First-principles data

formula; space group; system; method; remark; result; observed
Al1 Co1; No. 166; spins ferromagnetic; DFT (LDA); doubtful: it includes the strain energy of another functional's geometry; E_form -0.27 eV atom⁻¹; Al1 Co1 (CsCl type, Pm-3m): formation enthalpy = -26.4 kcal/mol
Mn1 Ni1; No. 166; -; DFT-PBEsol; doubtful; E_form 0.06 eV atom⁻¹; -
C; Fd-3m; -; GW (G0W0@PBE); -; calculated energy gap 5.45 eV; band gap = 5.4 eV (diamond, 0 K)
SrPbHf2O6; P4/mmm; -; DFT (LDA); doubtful; CBM effective mass 0.46 m_e; -
HgPbSTe; R3m; -; PET-OMat-S (machine-learned potential); -; lowest ω_opt(Γ) (< 0 if imaginary) 11.62 cm⁻¹; -
As8 Fe2 Mn1 Pd1; No. 10; -; DFT-PBE; -; "length of lattice vector a 5.356 Å; unit-cell edge length b 2.995 Å; c-axis length 12.20 Å; conventional-cell β 90.20 deg"; -
Mg4 Se9 Ta2; No. 165; -; MACE-MPA-0 (machine-learned potential); without LO-TO splitting; highest optical phonon frequency at Γ 236 cm⁻¹; -
Al3 O6 Y1; No. 12; -; DFT-PBE; -; average volume per atom 11.7 Å^3/atom; -
ordered Ta0.5Nb0.5As0.5P0.5; No. 44; +3% uniaxial strain along [100], other dimensions held; DFT-PBEsol; -; "energy difference ΔE with respect to the unstrained lattice 14.26 meV/atom; uniaxial stress (tension positive) 9.289 GPa"; -
Pd1 Ti1 Zn2; No. 123; -0.8% biaxial strain in the (100) plane; DFT-PBEsol; -; average volume per atom 14.4 Å^3/atom; -
GeSi2N4; Imma; -; DFT-PBE; -; longest Si–neighbour distance in the first coordination sphere 1.927 Å; -
osbornite (TiN); -; +3% biaxial strain in the (110) plane, other dimensions held; PET-OMAD-S (machine-learned potential); -; "energy difference ΔE with respect to the unstrained lattice 31.93 meV/atom; average in-plane stress (σxx + σyy)/2 (tensile > 0) 16.54 GPa"; -
O8 Si2 Ta1 Y1; No. 119; -; DFT (LDA); -; "D_calc 5.826 g/cc; mean nearest-neighbour (NN) spacing 1.712 Å; length of lattice vector a 6.615 Å; c-axis length 5.914 Å; average of the 8 shortest interatomic distances from the Y site 2.262 Å"; -
Co3 Ga1 Mn3 Pb1; No. 99; -; SevenNet-l3i5 (machine-learned potential); -; K0 84 GPa; -
D023 MnPd3; No. 139; spins alternating (110) planes; DFT-PBE; -; magnetic moment 0.00 μB/atom; -
C3 Ge1 Si4; No. 38; -1% uniaxial strain along [001]; PET-OMat-S (machine-learned potential); -; average volume per atom 12.8 Å^3/atom; -
Cu1 Ni2 O8 P2; No. 14; -; DFT-r2SCAN; -; magnetic moment 0.23 μB/atom; -
S4 Se2 V3; No. 164; on the lattice of Sn3S4Se2; rVV10; -; magnetic moment 0.37 μB/atom; -
O4 Ta1 Ti1; No. 113; -2.25% biaxial strain in the (001) plane, other dimensions held; DFT-PBEsol; -; magnetic moment 0.12 μB/atom; -
Lu2AuAlSe5; P3m1; -; rev-vdW-DF2; -; "length of lattice vector a 3.964 Å; c-axis length 15.71 Å; D_calc 7.528 g/cc; mean nearest-neighbour (NN) spacing 2.687 Å; shortest Se nearest-neighbour distance 2.613 Å; longest Se–neighbour distance in the first coordination sphere 2.983 Å"; -
Nb2AlC MAX phase; P63/mmc; -1% biaxial strain in the (11-20) plane; DFT-PBE; -; average volume per atom 14.5 Å^3/atom; -
Mg4 N4 V1; No. 215; spins ferromagnetic; LAK; -; magnetic moment 0.11 μB/atom; -
RuCo; P3m1; +1.6% uniaxial strain along [0001], other dimensions held; DFT-PBEsol; doubtful; energy difference ΔE with respect to the unstrained lattice 4.479 meV/atom; -
Cl3 K2 Na1; No. 139; -2% biaxial strain in the (001) plane; PET-MAD-S 1.6 (machine-learned potential); -; "energy difference ΔE with respect to the unstrained lattice 4.141 meV/atom; average in-plane stress (σxx + σyy)/2 (tensile > 0) -1.248 GPa"; -
ZrTiIr4; F-43m; at 5 GPa; PET-OMAD-S (machine-learned potential); -; average volume per atom 15.8 Å^3/atom; -
Ni5 Ti3; No. 229; -; EAM (force field); -; lowest ω_opt(Γ) (< 0 if imaginary) -43.64 cm⁻¹; -
ordered Hf0.5Ti0.5O2; No. 8; -2% uniaxial strain along [010]; DFT-PBE; doubtful; harmonic mean of the directional hole effective masses 3.877 m_e; -
InGaTe2; P-6m2; -; PBE+D3(BJ); -; lowest ω_opt(Γ) (< 0 if imaginary) 20.06 cm⁻¹; -
Hg2 Se2 Te1 Zn1; No. 71; -; DFT-PBEsol; -; "length of lattice vector a 3.957 Å; unit-cell edge length b 5.686 Å; c-axis length 12.13 Å; D_calc 9.155 g/cc; mean nearest-neighbour (NN) spacing 2.773 Å"; -
TaNbN2; P-6m2; -; PET-OMAD-S (machine-learned potential); -; average volume per atom 10.4 Å^3/atom; -
ordered Al2S1.5Se1.5; No. 10; -; PBE+D3(BJ); -; calculated minimum direct energy gap 0.729 eV; -
ordered Hf0.5Zr0.5Se2; No. 11; -3% uniaxial strain along [100]; DFT-r2SCAN; -; average volume per atom 23.1 Å^3/atom; -